Computed values

## Zn15Si17As16P16 in C2, no spin
r2SCANh results
calculated density: 4.07 g/cm³

## ordered Mg₀.₂₅Hg₀.₂₅Zn₀.₅S in I4̄2m
r2SCAN meta-GGA results
calculated density: 4.62 g/cm³
formation energy with respect to competing phases: 30 meV/atom
energy of cohesion: 3.04 eV atom⁻¹

## KCu₄Se₃ (potassium copper selenide) in P4/mmm
r2SCAN meta-GGA results
calculated density: 5.67 g/cm³
formation energy with respect to competing phases: 13 meV/atom
energy of cohesion: 3.45 eV atom⁻¹
density of states at the Fermi level: 0.37 per eV per atom

## Cu6ZnGe in P-6m2
r2SCAN meta-GGA results
calculated density: 8.91 g/cm³
formation energy with respect to competing phases: 10 meV/atom
energy of cohesion: 3.62 eV atom⁻¹
density of states at the Fermi level: 0.29 per eV per atom

## Ti₆SiN₄ in Cmcm
r2SCAN meta-GGA results
calculated density: 5.05 g/cm³
formation energy with respect to competing phases: 35 meV/atom
energy of cohesion: 6.33 eV atom⁻¹
density of states at the Fermi level: 0.54 per eV per atom

## SnTe₅ (tin telluride) in P3̄m1
r2SCAN+rVV10 results
calculated density: 6.46 g/cm³
formation energy with respect to competing phases: 60 meV/atom
energy of cohesion: 2.70 eV atom⁻¹
density of states at the Fermi level: 0.17 per eV per atom

## TiAs₂O₇ in C2/c
r2SCAN meta-GGA results
calculated density: 4.07 g/cm³
formation energy with respect to competing phases: 5 meV/atom
energy of cohesion: 4.88 eV atom⁻¹

## Ca7CdTi8Te8O48 in P312
r2SCANh results
calculated density: 4.67 g/cm³
formation energy with respect to competing phases: 1 meV/atom